Computed values

When a free-standing (001) slab of polar orthorhombic (Pca21) HfO2 with 2 cation layers (c as the polar axis, uptake of 2 H2O per surface plus transfer of 1 H⁺ from the positive to the negative surface, cell area 26 Å²) is calculated with one-shot HSE06 on r2SCAN+rVV10 orbitals and geometries (remark: this method missed its lab check; sensitive to the arrangement of H; the k-mesh can miss a band edge), the ionisation energy from the bulk band edge (polarisation's positive face) is 6.79 eV and the ionization energy from the bulk VBM at the negative polar surface is 6.93 eV.

We ran HSE06 on r2SCAN+rVV10 geometries on a free-standing (011) film of 8 cation layers cut from polar orthorhombic (Pca21) Hf0.5Zr0.5O2 (polar axis c, Hf and Zr in alternate planes, with 1 × (OH⁻ added on the positive face and H⁺ added on the negative face) per 37 Å² cell) (remark: not checked against measurements; sensitive to the arrangement of H; the k-mesh can miss a band edge) and found that its ionization potential (IP) on the positive-polarization side is 7.79 eV, its IE of the P⁻ face is 6.36 eV, its EA (positive polar face) is 2.85 eV, its electron affinity of the negative polar surface is 1.42 eV and its calculated band gap (counting any surface states) is 4.94 eV.

When a free-standing (101) slab of polar orthorhombic (Pca21) ZrO2 with 8 cation layers (1×2 slab, polar c axis, OH⁻ and H⁺ adsorbed on the positive and negative faces respectively, 3 of each per 74 Å² cell) is calculated with one-shot HSE06 on r2SCAN+rVV10 orbitals and geometries (remark: this method missed its lab check; sensitive to the arrangement of H; the k-mesh can miss a band edge), the ionisation energy from the bulk band edge (polarisation's positive face) is 7.20 eV and the ionization energy from the bulk VBM at the negative polar surface is 6.28 eV.